With HSE (33% exact exchange) defect energies in mass action, we obtain for GaAs with 40% GaP, doped with 10^19.05 cm⁻³ Be, grown at 850 °C with anion share 0.7 (remark: in holes, at the solubility limit) a log10 of the maximum achievable doping in cm⁻³ of 19.32.